TeOF2 (space group P21)
functional: r2SCAN and r2SCAN+rVV10
remark: signs depend on the cell's orientation
Pockels coefficient r$_{41}$: -0.81 pm/V
Pockels coefficient r$_{61}$: 0.18 pm/V

MnSi4P4 (space group P1)
functional: r2SCAN
remark: has imaginary modes
lowest phonon frequency ω$_{min}$ (imaginary shown as negative): -165 cm^-1
ω$_{max}$: 511 cm^-1

tetragonal Na$_{3}$CoO$_{2}$ (space group P4$_{2}$/mnm), T = 300 K
functional: r2SCAN
50% quantile of the κ$_{L}$-weighted phonon frequency distribution: 49 cm^-1
90% quantile of the κ$_{L}$-weighted phonon frequency distribution: 201 cm^-1

PtB2S4O16 (space group P-1)
functional: r2SCAN and r2SCAN+rVV10
ion-clamped dielectric constant: 2.65
ionic dielectric constant: 1.69
index of refraction (n): 1.63
linear birefringence: 0.155
electronic zero-frequency reflectivity R(0): 0.057
electronic polarizability: 24.0 Å³ per formula unit

trigonal BaPtTeO$_{6}$ (space group P312)
functional: r2SCAN
remark: signs depend on the cell's orientation
d22 coefficient for second-harmonic generation: 2.52 pm/V

tetragonal La$_{2}$Pd$_{2}$Ag (space group P4/mbm)
functional: r2SCAN
(1/ρ)(dρ/dT) at room temperature: 0.34 % per K
resistivity ρ at T = 77 K: 12 uOhm cm
resistivity of a 8 nm nanowire along the most favorable of the three axes at room temperature: 54 uOhm cm
electronic mean free path λ at room temperature weighted by contribution to the current: 4.0 nm
Drude lifetime τ$_{D}$ at room temperature: 7.3 fs
Wiedemann–Franz electronic thermal conductivity at room temperature: 13 W/m·K

alpha-cobalt pyrophosphate
functional: r2SCAN+U and HSE06
largest ω$_{LO}$ among the polar modes: 1242 cm^-1

rhombohedral CuAl$_{2}$Cr$_{3}$S$_{8}$ (space group R3m)
functional: r2SCAN
avg. on-site spring constant k of Cu: 75 N/m
avg. on-site spring constant k of Al: 163 N/m
avg. on-site spring constant k of Cr: 199 N/m
avg. on-site spring constant k of S: 163 N/m

PrRb₂Cl₅ (space group Pnma, orthorhombic), T/K = 300
functional: r2SCAN+rVV10
κ$_{ph}$: 0.71 W/m·K
monoisotopic lattice thermal conductivity: 0.72 W/m·K
lattice thermal conductivity at a grain size of 100 nm: 0.62 W/m·K
phonon thermal diffusivity: 0.52 mm²/s
C$_{V}$: 1.36 MJ/(m³ K)
heat-capacity-weighted anharmonic phonon linewidth as a percentage of frequency: 4.4

tetragonal CaZrV$_{2}$O$_{8}$ (space group I$\bar{4}$m2), n-type carriers
functional: HSE06+SOC
highest power factor normalised by the relaxation time at room temperature: 4.0 ×10¹⁰ W/(m K² s)
highest power factor normalised by the relaxation time at 600 K: 11 ×10¹⁰ W/(m K² s)
highest power factor normalised by the relaxation time at 900 K: 19 ×10¹⁰ W/(m K² s)

TlYS2 (space group R-3m), electrons
functional: r2SCAN+SOC
Seebeck coefficient (1e+18 cm⁻³ doping, 600 K): -696 μV/K
Seebeck coefficient (1e+19 cm⁻³ doping, 600 K): -498 μV/K
Seebeck coefficient (1e+20 cm⁻³ doping, 600 K): -302 μV/K
Seebeck coefficient (1e+21 cm⁻³ doping, 600 K): -125 μV/K

rhombohedral CaC$_{6}$ (space group R$\bar{3}$m), n-type carriers
functional: HSE06+SOC
Seebeck coefficient (1e+18 cm⁻³ doping, 900 K): -5 μV/K
Seebeck coefficient (1e+19 cm⁻³ doping, 900 K): -5 μV/K
Seebeck coefficient (1e+20 cm⁻³ doping, 900 K): -5 μV/K
Seebeck coefficient (1e+21 cm⁻³ doping, 900 K): -4 μV/K